Calculated properties

r2SCAN+D3(BJ) predicts that NbW2MoS5Te3 (Pm) has a shortest distance from Nb to its first shell of neighbours of 2.402 Å and a longest distance from Nb to its first shell of neighbours of 2.402 Å.